MACE-MPA-0 (machine-learned potential) predicts that tetragonal In2AsP [#123] (superlattice with 3/3 periodicity) has an energy of formation of -0.02 eV/atom.

RPA@r2SCAN predicts that rhombohedral ScZrP2 [#166] has an energy of formation of -1.55 eV/atom.

MS-PBEl gives tetragonal CsAgCdSe2 [#119] (remark: doubtful: it includes the strain energy of another functional's geometry) an energy of formation of -0.69 eV/atom.

DFT (r2SCAN) gives Pd3S [Cmcm] an energy of formation of -0.29 eV/atom.

hybrid DFT (HSE06) gives tetragonal HfInN2 [#123] (superlattice with 3/3 periodicity) (remark: doubtful: it includes the strain energy of another functional's geometry) an energy of formation of -0.69 eV/atom.

PET-OMat-S (machine-learned potential) gives tetragonal Zr4SiGe [#127] (superlattice with 2/2 periodicity) an energy of formation of -0.76 eV/atom.

RPA@r2SCAN predicts that beta-RbCuC2 has an energy of formation of 0.20 eV/atom.

DFT (PBEsol) predicts that rhombohedral VCoNiSi3 [#160] has an energy of formation of -0.53 eV/atom.

mBEEF gives Pd3Sn [Pmmn] (remark: doubtful: it includes the strain energy of another functional's geometry) an energy of formation of -0.54 eV/atom.

DFT (r2SCAN) predicts that Ag2Sb2TeSe [P21/c] (2 + 2 superlattice) has an energy of formation of -0.09 eV/atom.

DFT (r2SCAN) predicts that trigonal CdZn2BiSb [#156] (superlattice with 3/3 periodicity) has an energy of formation of 0.04 eV/atom.

SevenNet-l3i5 (machine-learned potential) gives tetragonal Mn2Rh2Co2AlGa [#115] (superlattice with 2/2 periodicity) an energy of formation of -0.45 eV/atom.